First-principles data

formula, space group, case, theory, remark, "orbital contribution to the transverse MR ratio (3-axis avg., B·λ = 100 T·nm) [%]", "orbital contribution to the transverse MR ratio (3-axis avg., B·λ = 1000 T·nm) [%]", three-axis-averaged longitudinal orbital magnetoresistance at Bλ = 100 T·nm [%], three-axis-averaged longitudinal orbital magnetoresistance at Bλ = 1000 T·nm [%]
CoIn3, P42/mnm, at the r2SCAN equilibrium geometry, LAK + Boltzmann transport with a constant mean free path, not checked against measurements, 2.6, 80, 1.9, 43